We ran LDA on CSi3 (P3m1) (remark: doubtful: it includes the strain energy of another functional's geometry) and found that its energy of formation is 0.3 eV per atom.
When W4GaS8 (F-43m) is calculated with PBE, the energy of formation is -0.6 eV per atom.
We ran PBEsol on Ba3Sr (Fm-3m) and found that its energy of formation is 0.0 eV per atom.
We ran AM05 on Pb6Sn2Se3Te5 (Amm2) and found that its energy of formation is -0.4 eV per atom.